{"compound": "m-ZrO2", "system": "La-H pair (La_Zr–H_i), charge -1, spin 1/2, about C1 symmetry, nucleus: Zr with 7 O at 2.04 to 2.26 Å, 3.34 Å from the atom with the most spin", "method": "PBEsol on HSE06 geometries", "remark": "not checked against measurements; this charge is never the stable one", "quadrupole coupling eQVzz/h of ⁹¹Zr [MHz]": -24.9}